DFT results

Formula; System; Method; Remark; Result
an O vacancy near the interface of HfO2 on Ga-terminated GaAs(001); 0.4 Å into the amorphous HfO2 from interface 2, the lower cation-terminated (001) face of GaAs against HfO2, at a site bonded to 2 Ga + 1 Hf; HSE; "one site in one model; one charge is only metastable; this method missed its lab check; includes rebonding"; "vertical transition level relative to the valence band maximum of GaAs, q = +1 → 0 0.73 eV; relaxation energy after the vertical transition from charge +1 to 0 0.95 eV; mass-weighted displacement ΔQ between charge states +1 and 0 5.8 amu^½ Å"
As vacancy near the interface of pseudomorphic Al0.25Ga0.75As on GaAs(001); interface 1, 3.5 Å into GaAs, 4×Ga coordination; HSE; "one site in one model; a metastable level; this method missed its lab check"; "vertical transition level relative to the valence band maximum of GaAs, q = +3 → +2 0.42 eV; relaxation energy after the vertical transition from charge +3 to +2 0.33 eV; mass-weighted displacement ΔQ between charge states +3 and +2 5.2 amu^½ Å"
a Ga vacancy near the interface of Al2O3 on Ga-terminated GaAs(001); 6.1 Å into the GaAs from interface 1, the upper cation-terminated (001) face of GaAs against Al2O3, at a site bonded to 4 As; HSE; "one site in one model; a metastable level; the defect moves or rebonds away from this site; not converged with the cell's size; a broken-symmetry spin state; this method missed its lab check; includes rebonding"; "vertical transition level relative to the valence band maximum of GaAs, q = 0 → -1 1.38 eV; relaxation energy after the vertical transition from charge 0 to -1 1.06 eV; mass-weighted displacement ΔQ between charge states 0 and -1 20.4 amu^½ Å"